compound & system & theory & remark & result \\
\hline
α-cristobalite SiO2(101) surface with 4.9 single silanols/nm² & etch step (*O)2SiF2 + H2(g) → (*O)SiHF2 + *OH (H2 breaking the Si-O back bond; once the site has reacted with 1 HF), 1.63 nm² cell & transition-state theory on HSE06-D3(BJ)//r2SCAN+rVV10 & r2SCAN+rVV10 missed its lab check on barriers & log10 reaction rate (s⁻¹ per free site, from gas, 1 Torr, 25 °C) -35.3; log10 reaction rate (s⁻¹ per free site, from gas, 1 Torr, 250 °C) -18.8; log10 reaction rate (s⁻¹ per free site, from gas, 1 Torr, 600 °C) -10.1 \\
InGaZnO4 in the amorphous phase & O atom (bonded to 2 In and 1 Zn; 3.13 Å from the defect) at an O vacancy holding one H (charge -1; as H on metal; the missing O was bonded to 1 Ga and 3 Zn; nearest metals Zn at 1.8 Å, Zn at 1.9 Å, Zn at 2.0 Å, Ga at 3.0 Å and In at 3.3 Å) & r2SCAN & not checked against measurements; a learned potential made the glass; it may ionize in a larger cell; metals trap two of the electrons, and in HSE06 such forms are almost never as stable as charge +1; without the cell's charged background, about 0.2 eV higher per unit of positive charge; with the core hole its sign may differ & ΔEB(O 1s, initial state) with respect to the pristine-film O average -0.93 eV; O 1s binding energy shift in the initial-state approximation, relative to the same atom without the defect -0.58 eV \\